Calculated properties

ordered MgSe0.25Te0.75 [I-42m], -0.8% isotropic strain within the (001) plane
functional: DFT (PBEsol)
energy relative to the unstrained cell: 0.456 meV/atom
mean in-plane stress, positive in tension: -0.287 GPa

HfZr2PbO8 [I-42m]
functional: r2SCANh
calculated smallest direct gap: 3.455 eV